Task: estimate the PBEsol result for NiZnAl4 (I422).
Answer: formation energy per atom -0.23 eV atom⁻¹

Task: estimate the PBEsol result for a two-dimensional structure of Al<sub>3</sub>In<sub>2</sub>GaSe<sub>6</sub>.
Answer: formation energy per atom -0.59 eV atom⁻¹

Task: estimate the PBE+D3(BJ) result for a two-dimensional structure of ordered MoS<sub>1.5</sub>Se<sub>0.5</sub> (Pmn2<sub>1</sub>, #31) (1L).
Answer: formation energy per atom -0.83 eV atom⁻¹

Q: What does PBEsol give for K<sub>5</sub>AuAsP (P6<sub>3</sub>mc, #186)?
A: The formation energy per atom is -0.40 eV atom⁻¹.

Task: estimate the PBE result for Mn<sub>2</sub>FeSn (Ama2, #40).
Answer: formation energy per atom 0.09 eV atom⁻¹

Q: What does PBE+D2 give for ZrSnS4 (P2/m) (remark: doubtful: it includes the strain energy of another functional's geometry)?
A: The formation energy per atom is -0.95 eV atom⁻¹.

Q: What does PET-OMat-S (machine-learned potential) give for Ga<sub>3</sub>AlN<sub>3</sub>P (Cm, #8)?
A: The formation energy per atom is -0.48 eV atom⁻¹.

Task: estimate the PET-OMat-S (machine-learned potential) result for CoNi<sub>2</sub>Si<sub>6</sub> (Immm, #71).
Answer: formation energy per atom -0.41 eV atom⁻¹

Task: estimate the LDA result for SiC (P-6m2) (remark: doubtful: it includes the strain energy of another functional's geometry).
Answer: formation energy per atom 0.29 eV atom⁻¹
Experimentally, SiC (β, cubic, F-43m) has a formation enthalpy of -65.3 kJ/mol (298 K).

Task: estimate the PBE result for Zn<sub>2</sub>GaAl<sub>3</sub>O<sub>8</sub> (R-3m, #166) (remark: doubtful: it includes the strain energy of another functional's geometry).
Answer: formation energy per atom -2.36 eV atom⁻¹

Q: What does PBE give for YScInAlN<sub>4</sub> (Pm, #6) (remark: doubtful: it includes the strain energy of another functional's geometry)?
A: The formation energy per atom is -0.98 eV atom⁻¹.

Task: estimate the PBE result for Hf<sub>2</sub>Zr<sub>2</sub>WC<sub>5</sub> (R-3m, #166) (remark: doubtful: it includes the strain energy of another functional's geometry).
Answer: formation energy per atom -0.80 eV atom⁻¹

Q: What does PBE give for LiCoAs (P4/nmm)?
A: The formation energy per atom is -0.49 eV atom⁻¹.

Q: What does PET-OMat-S+D3(BJ) (machine-learned potential) give for a sheet of Pd3P2S8 (P-3m1) (1 layer)?
A: The formation energy per atom is -0.27 eV atom⁻¹.

Q: What does LDA give for ordered ZnSe<sub>0.5</sub>Te<sub>0.5</sub> (R3m, #160)?
A: The formation energy per atom is -0.53 eV atom⁻¹.

Task: estimate the MACE-MPA-0 (machine-learned potential) result for Li<sub>12</sub>Cl<sub>9</sub>I<sub>2</sub>Br (C2/m, #12).
Answer: formation energy per atom -1.76 eV atom⁻¹